Calculated properties

- triclinic Mo2Au2O7 (P-1, No. 2): HSE06 calculated band gap 1.85 eV
- orthorhombic MoTaAsP (Imm2, No. 44), -0.75% uniaxial strain along [100]: PET-OMat-S (machine-learned potential) volume 16.1 Å³ per atom
- triclinic C9H8ClNO3 (P-1, No. 2): LDA (remark: doubtful) hole mass (harmonic mean over directions) 5.428 m_e
- MoW3S7Te (P3m1): r2SCAN+D3(BJ) density 7.375 g/cm³, mean distance to the nearest neighbour 2.433 Å, lattice constant a 3.209 Å, lattice constant c 25.23 Å, mean distance from the Mo site to its 6 nearest neighbours 2.410 Å
- yttrium orthoaluminate perovskite: HSE06+BSE refractive index at 589 nm with excitons 2.028 [measured: refractive index 1.95 (single crystal, at 370 nm, Ce-activated)]
- KCO2H (Cmcm), +2% biaxial strain in the (100) plane, other dimensions held: r2SCANh (remark: doubtful: the result may owe much to the strain of another method's geometry) onset of strong absorption (10 per μm) 7.046 eV
- tetragonal Bi2Cr2Ra (I4/mmm, No. 139), at 1.5 GPa: HSE06 calculated band gap 0.00 eV
- Cs5AuO2Se (P4/mmm): HSE06 calculated band gap 2.31 eV
- orthorhombic CFN (Pmmn, No. 59): r2SCANh calculated band gap 6.97 eV
- orthorhombic SnSiO4 (Cmmm, No. 65): HSE06 lattice constant a 6.241 Å, lattice constant b 6.414 Å, lattice constant c 2.935 Å, density 5.958 g/cm³, mean distance to the nearest neighbour 1.830 Å
- A7 phosphorus (R-3m, No. 166), -1% biaxial strain in the (0001) plane: MS-B86bl density of states within about 0.2 eV of the Fermi level 0.180 states/eV per atom, mean Fermi velocity 6.506 10⁵ m/s
- MgAl2GeO6 (R-3): MACE-MPA-0 (machine-learned potential) shear modulus (Hill average) 84.87 GPa, Young's modulus (Hill average) 211.4 GPa, elastic constant C11 390.7 GPa, elastic constant C12 123.8 GPa, elastic constant C13 36.69 GPa, elastic constant C33 186.2 GPa